Calculated properties

[r2SCAN on HSE06 geometries] wurtzite aluminium nitride (P6_3mc), B_Al–Si_Al center, charge 0, spin 1/2, about C1 symmetry, nucleus: Al with 4 N at 1.88 to 1.95 Å, 3.21 Å from the atom with the most spin (remark: the isotropic part lacks core polarization): ²⁷Al isotropic hyperfine coupling constant = 92.3 MHz, b(²⁷Al) = (A_∥ − A_iso)/2 = 3.14 MHz